1. H-covered Ru(10-10) at a coverage of 6.5 H atoms/nm², starting from the clean surface, 0.92 nm² surface cell: r²SCAN+rVV10 (remark: from a provisional projection; its electronic state is in doubt; r2SCAN+rVV10's magnetism here may be an artefact) mean H-Ru ICOHP (added H bonded to 2 Ru) -2.13 eV, mean H-Ru bond order ICOBI (added H bonded to 2 Ru) 0.33